Computed values

1. Ru (space group P6$_{3}$/mmc, No. 194), foreign Mn atom on the (0001) crystal face, one Mn atom for each 8.1 Å of step, square-microfaceted close-packed A step, on a non-reconstructed (01$\bar{1}$9) vicinal face whose terraces average 10.5 Å across and are bounded alternately by A and B steps: RPBE on rescaled PBEsol geometries (remark: the same calculation in r2SCAN+rVV10 missed its lab check; a single point with large forces left, so relaxing it would change the energy) binding energy to the step (from its best terrace site to its best step site, positive if it gathers at steps) 0.21 eV, change in the step energy per length (on moving the Mn from the terrace to the step) -26 meV/Å, log10 of the ratio of its best step site's occupancy to its best terrace site's (dilute Boltzmann estimate at 25 °C) 3.6, log10 of the ratio of its best step site's occupancy to its best terrace site's (dilute Boltzmann estimate at 200 °C) 2.2, log10 of the ratio of its best step site's occupancy to its best terrace site's (dilute Boltzmann estimate at 400 °C) 1.6
2. gallium phosphide (GaP), Re substitutional on Ga (Re$_{Ga}$), N↑ − N↓ equivalent to 0 μB at q = 0 and 1 μB at q = -1: HISS mass-weighted displacement ΔQ between the charge states (0/-1) 2.07 amu^½ Å, largest displacement of an atom between the charge states (0/-1) 0.12 Å
3. an intermediate of the gas-phase protolysis SiCl(CH3)3 + PH3 → CH3Si(CH3)2PH2 + HCl, singlet, whose only reacting bonds are the old H-P and the new Si-P: r²SCAN-D4//ωB97X-D3(BJ) (remark: not checked against measurements) enthalpy at 298 K relative to the separated reactants 111.9 kJ/mol
4. bixbyite In2O3 (space group Ia-3), vanadium (V, which isn't a vacancy) on In's site, charge +1, spin 1/2, on the In site with 6 O at a mean 2.19 Å, about C2 symmetry, nucleus: In with 6 O at 2.13 to 2.26 Å, 3.35 Å from the atom with the most spin, mean of 2 alike: DD-PBE0 on HSE06 geometries (remark: the sign means little, as η is near 1) quadrupole coupling eQVzz/h of ¹¹⁵In 94.7 MHz
5. aqueous [Hf(C3H2O4)2(OH)(H2O)2]⁻, pentagonal bipyramidal, singlet, ligand bound by 4 carboxyl O; ligand, in any protonation state: malonate: ωB97M-V/SMD//B3LYP-D4 with no outer waters lowest Wiberg bond order from Hf to the ligand's carboxyl O 0.47, highest Wiberg bond order from Hf to the ligand's carboxyl O 0.52, Wiberg bond order from Hf to hydroxide 0.89, Wiberg bond order from Hf to water 0.34
6. aluminum nitride (AlN), complex of a Ge substitutional on Al and a Zr substitutional on Al (Ge$_{Al}$–Zr$_{Al}$), charge +1, spin 1/2, about Cs symmetry, nucleus: N with 3 Al at 1.84 to 1.88 Å and 1 Zr at 2.14 Å, 2.14 Å from the atom with the most spin: DD-PBE0 on HSE06 geometries (remark: this charge is never the stable one) isotropic ¹⁴N hyperfine coupling a 0.65 MHz, axial ¹⁴N hyperfine coupling b (A∥ = a + 2b) 2.04 MHz, quadrupole coupling eQVzz/h of ¹⁴N -0.56 MHz, net spin on the atom (in its Voronoi cell) 0.053 electrons
7. Al(CH$_{3}$)F$_{2}$(ads) → Al(CH$_{3}$)F(ads) + F(ads) on the Pt(111) surface: rev-vdW-DF2 (remark: this method puts whole depositions too far uphill; a bond is so stretched that an adsorbate may be little more than its pieces) reaction energy (each species adsorbed separately) 1.47 eV
8. Si–O bond cleavage in Si(OH)$_{3}$-OPO(OH)$_{2}$ (a cluster model of phosphosilicate glass) by HF in aqueous solution, 3 extra explicit H2O, [etchant] = 1 M, associative pathway: r²SCAN-D4/SMD//B3LYP-D4 (remark: this method missed its lab check) Gibbs energy of the intermediate relative to the separated reactants (adduct, 25 °C) -30.6 kJ/mol
9. HBr* on Al-terminated D0₂₃ (tI16) ZrAl$_{3}$(110): optB88-vdW//rev-vdW-DF2 (remark: the same calculation in rev-vdW-DF2 missed its lab check) adsorption energy (negative if bound) -0.33 eV
10. the aqueous cleavage of the Si-N bond of Si(OH)3-NH2 (a cluster model of silicon nitride) by HF, 4 further explicit waters, etchant at 1 mol/L, associative path: ωB97M-V/SMD//B3LYP-D4 (remark: this method missed its lab check) electronic energy of the reactant complex relative to the separated reactants -69.4 kJ/mol, electronic energy of the first transition state relative to the separated reactants (Si-F forms) -62.5 kJ/mol, electronic energy of the intermediate relative to the separated reactants (adduct) -125.4 kJ/mol, electronic energy of the second transition state relative to the separated reactants (Si-N breaks) -94.6 kJ/mol, electronic energy of the product complex relative to the separated reactants -116.5 kJ/mol
11. monoclinic O$_{2}$Zr, complex of a Ge substitutional on Zr and a Sc substitutional on Zr (Ge$_{Zr}$–Sc$_{Zr}$), q = 0, S = 1/2, approximately C1 symmetry: DD-PBE0 on HSE06 geometries (remark: a lower, rearranged state exists) net spin on all the Ge atoms -0.01 electrons, net spin on all the O atoms 1.03 electrons, net spin on all the Sc atoms 0.00 electrons, net spin on all the Zr atoms -0.02 electrons
12. non-crystalline In–Ga–Zn oxide with [In]:[Ga]:[Zn] = 5:1:6, O atom (bonded to 2 In and 1 Zn; to 2 In and 2 Zn without the defect; 3.97 Å from the defect) at interstitial H (charge -1; as a hydroxyl; nearest metals Zn at 2.3 Å, In at 2.5 Å, Ga at 2.8 Å, In at 3.0 Å and Zn at 3.2 Å): r²SCAN (remark: not checked against measurements; a learned potential made the glass; it may ionize in a larger cell; metals trap two of the electrons, and in HSE06 such forms are almost never as stable as charge +1; includes a lasting rearrangement of the glass; without the cell's charged background, about 0.2 eV higher per unit of positive charge; with the core hole its sign may differ) initial-state O 1s binding-energy shift (relative to its element's mean in the defect-free film) -0.41 eV, initial-state O 1s binding-energy shift (relative to the same atom without the defect) -0.27 eV